Simulation summary

- WMoS2Se2, freestanding sheet, ε_biax = +1.6% in plane: DFT-PBEsol E_strain 6.964 meV per atom, average in-plane stress (tensile positive) 2.421 N/m
- alpha-Nb2C [Pnma], +2.25% (001) biaxial strain: PET-OMAD-S (machine-learned potential) E_strain 15.81 meV per atom, mean in-plane normal stress in the tension-positive convention 8.058 GPa
- TiNbRu4Al2 [R-3m], +0.5% (0001) biaxial strain: PET-OMat-S (machine-learned potential) E_strain 0.792 meV per atom, mean in-plane normal stress in the tension-positive convention 1.753 GPa
- Rb2InCuCl6 [Fm-3m], +2.4% (001) biaxial strain: PET-OMAD-S (machine-learned potential) E_strain 2.460 meV per atom, mean in-plane normal stress in the tension-positive convention 0.567 GPa
- fluorite-type PbF2, -1.2% (001) biaxial strain: vdW-DF E_strain 1.757 meV per atom, mean in-plane normal stress in the tension-positive convention -1.133 GPa
- WSnS4 [P-6m2], biaxially strained by +2.4% in the (0001) plane, cell otherwise fixed: PBE+D3(BJ) E_strain 16.43 meV per atom, mean in-plane normal stress in the tension-positive convention 5.452 GPa
- SbNbSe4, freestanding sheet, ε_biax = +1.5% in plane: PET-OMat-S (machine-learned potential) E_strain 3.838 meV per atom, average in-plane stress (tensile positive) 0.941 N/m
- WSTe [P-6m2], uniaxially strained by +1% along [1-100]: PET-OMat-S+D3(BJ) (machine-learned potential) E_strain 1.161 meV per atom, axial stress under uniaxial loading (tensile positive) 1.724 GPa
- SnGeSi2O8 [Pm], -1% biaxial strain in the (010) plane: DFT (LDA) E_strain 2.631 meV per atom, mean in-plane normal stress in the tension-positive convention -4.791 GPa
- MnZrO3 [R-3], uniaxially strained by +0.8% along [1-100]: rigid-ion Morse (force field) E_strain 0.480 meV per atom, axial stress under uniaxial loading (tensile positive) 1.490 GPa
- InGaTe2 [I222], biaxially strained by +1.6% in the (001) plane, cell otherwise fixed: MACE-MPA-0 (machine-learned potential) E_strain 3.143 meV per atom, mean in-plane normal stress in the tension-positive convention 0.975 GPa
- anatase TiO2, biaxially strained by +1.6% in the (100) plane, cell otherwise fixed: Buckingham (force field) E_strain 7.372 meV per atom, mean in-plane normal stress in the tension-positive convention 6.223 GPa